DFT results

* Si(111)/SiO2 interface (model A) with Si hopping via O-Si⁴⁺-O around site 12 (θ(Si-O-Si) = 133°, 130°): HSE06 formation energy relative to the atom in crystalline Si 4.84 eV, energy change in the hop -1.16 eV, migration barrier 0.0237 eV